Compound & System & Theory & Remark & Result \\
\hline
Y-doped polar orthorhombic HfO2 (Pca2₁) with Y on 6.25% of cation sites and charge-compensating vacancies on 1.56% of O sites & ε = +1% (biaxial), (111) film, Hf30Y2O63 SQS supercell, uniform P reversal, oxygen moving across the cation planes via a Pbcm structure & HSE06 on r2SCAN+rVV10 geometries & - & calculated E_gap (at the transition state) 4.90 eV \\
Pca2₁ ZrO2 with Ba on 6.25% and W on 6.25% of the cation sites & 0 GPa, Zr28Ba2W2O64 quasirandom supercell, single configuration & PBEsol & not checked against measurements & calculated E_gap (counting any defect levels) 2.54 eV \\
polar orthorhombic (Pca21) ZrO2 with Ba on 6.25% of the cation sites and Nb on 12.5% of the cation sites & stress-free, one quasi-random Zr26Nb4Ba2O64 cell & HSE06 on r2SCAN+rVV10 geometries & not checked against measurements & calculated E_gap (counting any defect levels) 3.98 eV \\
non-polar orthorhombic (Pbcn) Hf0.5Zr0.5O2 with Sn on 6.25% of the cation sites & clamped to the polar phase's (001) plane at -2% biaxial strain, in its own lowest orientation, one quasi-random Hf15Zr15Sn2O64 cell & LDA & not checked against measurements & calculated E_gap (counting any defect levels) 4.28 eV \\
polar orthorhombic (Pca21) ZrO2 with Al on 6.25% of the cation sites and W on 3.12% of the cation sites & stress-free, one quasi-random Zr29Al2WO64 cell, uniform polarization reversal with oxygen crossing the cation planes, through Pbcm & HSE06 on r2SCAN+rVV10 geometries & - & calculated E_gap (at the transition state) 3.97 eV \\
antipolar orthorhombic (Pbca) Hf0.75Zr0.25O2 with Al on 12.5% of the cation sites and compensating vacancies on 3.12% of the O sites & stress-free, one quasi-random Hf21Zr7Al4O62 cell & LDA & not checked against measurements & calculated E_gap (counting any defect levels) 3.89 eV \\
Sr-doped polar orthorhombic HfO2 (Pca2₁) with Sr on 6.25% of cation sites and charge-compensating vacancies on 3.12% of O sites & εxx = εyy = -2% referred to the polar phase's (001) plane, this phase's own lowest-energy orientation, one SQS realization, Hf30Sr2O62 & HSE06 on r2SCAN+rVV10 geometries & not checked against measurements & calculated E_gap (counting any defect levels) 5.24 eV \\
Mg/Hf co-substituted wurtzite Al0.67Sc0.33N with cation-site fractions of 4.17% Mg and 4.17% Hf & cell relaxed to zero stress, single Al28Sc16Hf2Mg2N48 SQS, all units switched together via the layered hexagonal phase & HSE06 on r2SCAN+rVV10 geometries & - & calculated E_gap (at the transition state) 2.73 eV \\
monoclinic (P21/c) Hf0.5Zr0.5O2 with Sc on 3.12% of the cation sites and F on 1.56% of the anion sites & stress-free, one quasi-random Zr16Hf15ScO63F cell & r2SCAN+rVV10 & not checked against measurements & calculated E_gap (counting any defect levels) 4.31 eV \\
wurtzite AlN with O on 6.25% of the anion sites and compensating vacancies on 2.08% of the cation sites & (0001) film at +2% biaxial strain, Al47N45O3 cell, lowest unconstrained path found for polarization reversal in 48 formula units & HSE06 on r2SCAN+rVV10 geometries & - & calculated E_gap (at the transition state) 4.64 eV \\
antipolar orthorhombic (Pbca) ZrO2 with Lu on 6.25% of the cation sites and compensating vacancies on 1.56% of the O sites & clamped to the polar phase's (111) plane at -2% biaxial strain, in its own lowest orientation, one quasi-random Zr30Lu2O63 cell & HSE06 on r2SCAN+rVV10 geometries & not checked against measurements & calculated E_gap (counting any defect levels) 4.79 eV \\
Pca2₁ HfO2 with Sr on 6.25% and Nb on 12.5% of the cation sites & 0 GPa, Hf26Nb4Sr2O64 quasirandom supercell, single configuration & LDA & not checked against measurements & calculated E_gap (counting any defect levels) 2.99 eV \\
wurtzite BeO with Mg on 41.7% of the cation sites & stress-free, one quasi-random Be28Mg20O48 cell & HSE06 on r2SCAN+rVV10 geometries & this method missed its lab check & calculated E_gap (counting any defect levels) 6.52 eV \\
layered hexagonal (held flat) AlN with Mg on 8.33% of the cation sites and Si on 8.33% of the cation sites & clamped to the wurtzite phase's (0001) plane at -2% biaxial strain, one quasi-random Al40Mg4Si4N48 cell & PBEsol & the same calculation in HSE06 missed its lab check & calculated E_gap (counting any defect levels) 3.28 eV \\
layered hexagonal phase of ZnO with a cadmium cation fraction of 8.33%, constrained to stay flat & εxx = εyy = -1% referred to the wurtzite phase's (0001) plane, one SQS realization, Zn44Cd4O48 & LDA & the same calculation in HSE06 missed its lab check & calculated E_gap (counting any defect levels) 1.03 eV \\
orthorhombic antipolar HfO2 (space group No. 61, Pbca) containing tin on 6.25% of its cation sites & εxx = εyy = +2% referred to the polar phase's (111) plane, this phase's own lowest-energy orientation, one SQS realization, Hf30Sn2O64 & r2SCAN+rVV10 & not checked against measurements & calculated E_gap (counting any defect levels) 4.29 eV \\
polar orthorhombic (Pca21) ZrO2 with Ca on 6.25% of the cation sites and Mo on 6.25% of the cation sites & stress-free, one quasi-random Zr28Ca2Mo2O64 cell, uniform polarization reversal through the tetragonal structure & HSE06 on r2SCAN+rVV10 geometries & - & calculated E_gap (at the transition state) 3.42 eV \\
vacancy-compensated C-doped tetragonal HfO2 (P42/nmc), with C on 1.56% of anion sites and vacancies on 1.56% of O sites & unstrained Hf32CO62 supercell & HSE06 & not checked against measurements; the tetragonal cell is distorted, and is tetragonal only on average & calculated E_gap (counting any defect levels) 4.31 eV \\
zinc blende ZnO with Y on 8.33% of the cation sites and compensating vacancies on 4.17% of the cation sites & stress-free, one quasi-random Zn42Y4O48 cell & r²SCAN & the same calculation in HSE06 missed its lab check & calculated E_gap (counting any defect levels) 1.51 eV \\
layered hexagonal (held flat) AlN with Ga on 12.5% of the cation sites and Gd on 12.5% of the cation sites & stress-free, one quasi-random Al36Ga6Gd6N48 cell & r2SCAN+rVV10 & the same calculation in HSE06 missed its lab check; 4f levels left out & calculated E_gap (counting any defect levels) 2.64 eV \\
polar orthorhombic (space group No. 29) ZrO2 with Mg on 3.12% of cation sites, compensating V_O on 1.56% and uncompensated V_O on 1.56% of O sites & stress-free, single Zr31MgO62 special quasirandom structure, collective polarization reversal through the Pbcm intermediate with oxygen crossing the cation planes & HSE06 on r2SCAN+rVV10 geometries & - & calculated E_gap (at the transition state) 2.17 eV \\
an antiparallel bilayer of MgCl2 on ZrS2 in AbC BaC stacking & sites lettered from the bottom, anions in capitals, strained to a common lattice & r2SCAN+rVV10 & not checked against measurements & calculated E_gap 1.45 eV \\
bilayer CdBr2 (parallel, AbC BcA stacking) & registry given bottom first, anions in caps & HSE06 on r2SCAN+rVV10 geometries & not checked against measurements & calculated E_gap 4.31 eV \\
(Y, P) co-doped monoclinic Hf0.5Zr0.5O2 (P21/c) with 6.25% Y and 6.25% P on the cation sites & 0 GPa, Hf14Zr14Y2P2O64 quasirandom supercell, single configuration & PBEsol & not checked against measurements & calculated E_gap (counting any defect levels) 3.69 eV \\
layered hexagonal (held flat) Al0.75Sc0.25N with Mg on 8.33% of the cation sites and Hf on 8.33% of the cation sites & stress-free, one quasi-random Al28Sc12Hf4Mg4N48 cell & r²SCAN & the same calculation in HSE06 missed its lab check & calculated E_gap (counting any defect levels) 1.87 eV \\
chromium-doped GaN, rocksalt phase, doping level 25% of cation sites & 0 GPa, Ga36Cr12N48 quasirandom supercell, single configuration & r2SCAN+rVV10 & the same calculation in HSE06 missed its lab check; an electronic state is unsure & calculated E_gap (counting any defect levels) 1.24 eV \\
noncentrosymmetric orthorhombic Pca2₁ polymorph of Hf0.5Zr0.5O2 & (011) film with εxx = εyy = 0% in the film plane, one Hf16Zr16O64 SQS supercell, homogeneous reversal, former spacer layers carrying the polarization afterwards and former polar layers acting as spacers & HSE06 on r2SCAN+rVV10 geometries & - & calculated E_gap (at the transition state) 6.06 eV \\
polar orthorhombic (Pca21) HfO2 with Er on 6.25% of the cation sites and compensating vacancies on 1.56% of the O sites & clamped to the polar phase's (001) plane at -2% biaxial strain, in its own lowest orientation, one quasi-random Hf30Er2O63 cell & HSE06 on r2SCAN+rVV10 geometries & not checked against measurements; 4f levels left out & calculated E_gap (counting any defect levels) 4.97 eV \\
polar Pca2₁ phase of ZrO2 with 6.25 cat.% Y and H on 3.12% of anion sites & stress-free, single Zr30Y2O62H2 special quasirandom structure, collective polarization reversal through the nonpolar tetragonal intermediate & HSE06 on r2SCAN+rVV10 geometries & - & calculated E_gap (at the transition state) 5.56 eV \\
vacancy-compensated C-doped tetragonal HfO2 (P42/nmc), with C on 3.12% of anion sites and vacancies on 3.12% of O sites & unstrained Hf32C2O60 supercell & r²SCAN & not checked against measurements; the tetragonal cell is distorted, and is tetragonal only on average & calculated E_gap (counting any defect levels) 2.94 eV \\
single-layer ZrSe2 stacked on polar single-layer CuBiP2Se6 & √3×√3-on-1×1 heterostructure, rotation angle θ = 30°, misfit strain in the polar layer, which is polarized away from the ZrSe2 on its Cu-free side & HSE06 on r2SCAN+rVV10 geometries & not checked against measurements & calculated E_gap 1.21 eV \\
cadmium-doped ZnS, rocksalt phase, doping level 50% of cation sites & 0 GPa, Zn24Cd24S48 quasirandom supercell, single configuration & HSE06 on r2SCAN+rVV10 geometries & this method missed its lab check & calculated E_gap (counting any defect levels) 2.04 eV \\